Compound & Symmetry & System & Theory & Remark & Surface energy per unit area [J m-2] \\
\hline
LiCrSSe & R3m & (11-20) surface, 5.4 Å film & r2SCAN meta-GGA & doubtful: it includes the strain energy of another functional's geometry & 1.00 \\